Ba2La4FeCo [R3m], 1 + 1 superlattice | MACE-MPA-0 (machine-learned potential) | energy of formation 0.04 eV/atom
Mn2CoRhZn4 [P4/mmm], 2 + 2 superlattice | GGA-PBEsol | energy of formation -0.08 eV/atom
LaI3 [P63/m] | HSE (remark: doubtful: it includes the strain energy of another functional's geometry) | energy of formation -1.82 eV/atom; vs measured: LaI3 (Cmcm): formation enthalpy -666.93 kJ/mol (298 K)
ZrMnZn3Cu [R3m] | HSE (remark: doubtful: it includes the strain energy of another functional's geometry) | energy of formation -0.08 eV/atom